According to PBEsol, tetragonal NaCaIrH6 (P42/mmc, tetragonal) has a transverse sound velocity vt of the polycrystalline aggregate of 2.546 km/s and a Debye temperature ΘD from the average sound velocity of 388.4 K. At the MACE-MPA-0 (machine-learned potential) level, orthorhombic HgZnSn2Sb4 (Ama2, orthorhombic) shows a transverse sound velocity vt of the polycrystalline aggregate of 1.376 km/s and a Debye temperature ΘD from the average sound velocity of 142.4 K. According to PBEsol, BaSr2CdTe4 (P2/m) has a transverse sound velocity vt of the polycrystalline aggregate of 1.670 km/s and a Debye temperature ΘD from the average sound velocity of 169.0 K. At the PET-MAD-S 1.6 (machine-learned potential) level, PdInF6 (P2/c) shows a transverse sound velocity vt of the polycrystalline aggregate of 2.170 km/s and a Debye temperature ΘD from the average sound velocity of 298.2 K. At the PBEsol level, tetragonal VGeO4 (I-4, tetragonal) shows a transverse sound velocity vt of the polycrystalline aggregate of 1.930 km/s and a Debye temperature ΘD from the average sound velocity of 241.8 K. According to PET-OMAD-S+D3(BJ) (machine-learned potential), Rb3NbSe3Te (Cc) has a transverse sound velocity vt of the polycrystalline aggregate of 1.380 km/s and a Debye temperature ΘD from the average sound velocity of 142.1 K. According to PBEsol, trigonal Ti2SiCrC4 (P3m1, trigonal) (in the unit cell of Ti2SiMoC4) has a transverse sound velocity vt of the polycrystalline aggregate of 3.989 km/s and a Debye temperature ΘD from the average sound velocity of 579.7 K. At the PBEsol level, rhombohedral CsK2Au3Sb2 (R-3m, rhombohedral) shows a transverse sound velocity vt of the polycrystalline aggregate of 1.284 km/s and a Debye temperature ΘD from the average sound velocity of 135.8 K.